DFT results

orthorhombic GeS2; r2SCAN+rVV10; gap slope with pressure -6.2 meV/GPa; computed gap slope with log volume 0.13 eV; computed least direct gap slope with log volume 0.27 eV; hydrostatic bulk modulus 20.4 GPa; vs measured: GeS2 (amorphous): bulk modulus 13.5 GPa
Ba3Gd4O9 [R3]; r2SCAN; gap slope with pressure 19.3 meV/GPa; computed gap slope with log volume -2.02 eV; computed least direct gap slope with log volume -2.02 eV; log moment slope with log volume 0.02; hydrostatic bulk modulus 105 GPa
Rb3SbS4 [Pnma]; r2SCAN+rVV10; gap slope with pressure 47.0 meV/GPa; computed gap slope with log volume -0.85 eV; computed least direct gap slope with log volume -0.85 eV; hydrostatic bulk modulus 18.1 GPa
CaAl2As2O7 [R32, no. 155]; r2SCAN; gap slope with pressure -16.8 meV/GPa; computed gap slope with log volume 1.23 eV; computed least direct gap slope with log volume 0.34 eV; hydrostatic bulk modulus 73.6 GPa
AgInS2 [R-3m]; r2SCAN; gap slope with pressure -20.9 meV/GPa; computed gap slope with log volume 1.59 eV; hydrostatic bulk modulus 76.0 GPa; vs measured: AgInS2 (chalcopyrite, I-42d): bulk modulus 54.1 GPa
V3O7 [C2/c, no. 15]; r2SCAN+U; gap slope with pressure -15.9 meV/GPa; computed gap slope with log volume 1.17 eV; computed least direct gap slope with log volume 1.01 eV; log moment slope with log volume 0.16; hydrostatic bulk modulus 73.5 GPa
Y3ScO6 [Ia-3]; r2SCAN; gap slope with pressure 15.0 meV/GPa; computed gap slope with log volume -2.30 eV; computed least direct gap slope with log volume -2.41 eV; hydrostatic bulk modulus 154 GPa
C3H6ClNO [P21/c]; r2SCAN+rVV10; gap slope with pressure -43.1 meV/GPa; computed gap slope with log volume 0.63 eV; computed least direct gap slope with log volume 0.45 eV; hydrostatic bulk modulus 14.6 GPa
KTaS4 [C2/c, no. 15]; r2SCAN+rVV10; gap slope with pressure -95.7 meV/GPa; computed gap slope with log volume 1.48 eV; hydrostatic bulk modulus 15.5 GPa
Fe3F8·2H2O [P-1, no. 2]; r2SCAN+U; gap slope with pressure -40.2 meV/GPa; computed gap slope with log volume 1.89 eV; computed least direct gap slope with log volume 1.78 eV; log moment slope with log volume 0.02; hydrostatic bulk modulus 47.0 GPa
C11H17N3O3 [Pc]; r2SCAN+rVV10; gap slope with pressure -75.3 meV/GPa; computed gap slope with log volume 1.06 eV; computed least direct gap slope with log volume 0.97 eV; hydrostatic bulk modulus 14.0 GPa
VSiF6 [R-3, no. 148]; r2SCAN+U; gap slope with pressure 44.1 meV/GPa; computed gap slope with log volume -1.33 eV; computed least direct gap slope with log volume -2.08 eV; log moment slope with log volume -0.01; hydrostatic bulk modulus 30.2 GPa
Ca2ZnAsP [Cmc21]; r2SCAN; gap slope with pressure -37.0 meV/GPa; computed gap slope with log volume 1.92 eV; hydrostatic bulk modulus 51.9 GPa
(NH4)2Cu2P6O18·8H2O [P-1]; r2SCAN+rVV10; gap slope with pressure 1.1 meV/GPa; computed gap slope with log volume -0.04 eV; computed least direct gap slope with log volume 0.04 eV; hydrostatic bulk modulus 35.7 GPa
MnAl2TiO6 [R3, no. 146]; r2SCAN+U; gap slope with pressure -8.6 meV/GPa; computed gap slope with log volume 1.81 eV; computed least direct gap slope with log volume 1.86 eV; log moment slope with log volume 0.06; hydrostatic bulk modulus 211 GPa
PbCu(SO4)(OH)2 [P21/m]; r2SCAN+rVV10; gap slope with pressure 1.0 meV/GPa; computed gap slope with log volume -0.05 eV; computed least direct gap slope with log volume -0.18 eV; log moment slope with log volume 0.02; hydrostatic bulk modulus 51.4 GPa